| compound | symmetry | case | method | result |
|---|---|---|---|---|
| orthorhombic Nb2Pd | Fmmm, #69 | under biaxial strain of -0.5% in the (100) plane | PET-MAD-S 1.6 (machine-learned potential) | lowest zone-center optical phonon frequency (negative if imaginary) 82.63 1/cm |
| trigonal Fe2Co | P-3m1, #164 | under biaxial strain of -3% in the (0001) plane | PET-OMat-S (machine-learned potential) | lowest zone-center optical phonon frequency (negative if imaginary) 208.5 1/cm |
| hexagonal RbScTe2 | P63/mmc, #194 | under biaxial strain of -0.8% in the (0001) plane | PBEsol | lowest zone-center optical phonon frequency (negative if imaginary) 32.28 1/cm |
| MnCo5Ni2 | I4/mmm | on the lattice of MnCo5Pt2 | PBEsol | lowest zone-center optical phonon frequency (negative if imaginary) 79.78 1/cm |
| cubic GaNbF6 | Fm-3m, #225 | - | PBEsol | lowest zone-center optical phonon frequency (negative if imaginary) -32.73 1/cm; relative permittivity εr (electronic contribution, averaged over directions) 2.236; zero-frequency electronic refractive index (directional average) 1.496; birefringence Δn (ne − no) 0.000 |
| orthorhombic Zr3Pb | Cmcm, #63 | - | r2SCAN | lowest zone-center optical phonon frequency (negative if imaginary) 74.81 1/cm |
| trigonal ZrNbCGa | P-3m1, #164 | - | PBEsol | lowest zone-center optical phonon frequency (negative if imaginary) 74.60 1/cm; ab-plane electron-phonon resistivity at 300 K 36.21 uOhm cm; phonon-induced electrical resistivity in the c direction at 300 K 35.23 uOhm cm; λep 0.264; 300 K electron mean free path 8.895 nm |
| OsRuFe2P8 | C2/m | -1% uniaxial strain along [001] | PBEsol | lowest zone-center optical phonon frequency (negative if imaginary) 125.9 1/cm |
| tetragonal Fr2K2OCl2 | I4/mmm, #139 | - | PBEsol | lowest zone-center optical phonon frequency (negative if imaginary) 27.51 1/cm |
| Y2SeS | R3m | - | r2SCAN | lowest zone-center optical phonon frequency (negative if imaginary) 137.6 1/cm |
| triclinic CsTaOBrCl3 | P1, #1 | - | rVV10 | lowest zone-center optical phonon frequency (negative if imaginary) 37.02 1/cm |
| cubic BeZn3S4 | P-43m, #215 | [001] axis strained uniaxially by -0.8% | r2SCAN | lowest zone-center optical phonon frequency (negative if imaginary) 96.86 1/cm; relative permittivity εr (electronic contribution, averaged over directions) 5.319; zero-frequency electronic refractive index (directional average) 2.306; birefringence Δn (ne − no) -0.008 |
| tetragonal ordered Zn0.25Hg0.75S | I-42m, #121 | - | r2SCAN | lowest zone-center optical phonon frequency (negative if imaginary) 25.49 1/cm |
| tetragonal Ba2HFI2 | P-4m2, #115 | keeping the Ba2HFBr2 lattice | r2SCAN | lowest zone-center optical phonon frequency (negative if imaginary) 75.77 1/cm; relative permittivity εr (electronic contribution, averaged over directions) 4.219; zero-frequency electronic refractive index (directional average) 2.054; birefringence Δn (ne − no) -0.006 |
| trigonal CsNa2I3 | P-3m1, #164 | - | HSE06 | lowest zone-center optical phonon frequency (negative if imaginary) 34.50 1/cm |
| tetragonal ordered Sr0.5Ca0.5ZnCl4 | I-4, #82 | +5.4% shear, axes [001] and [110] | PBEsol | lowest zone-center optical phonon frequency (negative if imaginary) 57.69 1/cm; relative permittivity εr (electronic contribution, averaged over directions) 3.381; zero-frequency electronic refractive index (directional average) 1.839 |